Al2P2S7Se (space group P-4) by HSE06+D3 → calculated smallest direct gap 2.93 eV, crystallographic density Dx 2.69 g cm⁻³
Be3Se4Zn (space group Pmn21) by HSE06 → calculated smallest direct gap 3.99 eV
As4BeMgSi2 (space group I-4) by HSE06 → calculated smallest direct gap 1.78 eV, calculated band gap including spin-orbit coupling 1.68 eV, crystallographic density Dx 3.82 g cm⁻³, formation energy with respect to competing phases 49 meV/atom
Dy3GaO6 (space group Cmc21) by HSE06 (remark: 4f levels left out) → calculated smallest direct gap 5.47 eV